Computed values

## hydroxylated monoclinic HfO2(-111), with 2.3 terminal OH and 2.3 bridging OH per nm², band of the bend of CH bonded to two C and Ru (mixed with the C-C stretch of CH bonded to two C and Ru; the 4th highest in wavenumber of 6 such; 2 modes per cell) at the reacting site after the step O-H* + RuCp2 → O-Ru(C5H5)* + CpH, 1.3 nm² cell
r2SCAN+rVV10 results
remark: the product may have lower forms
band composition (share of the assigned motion): 58 %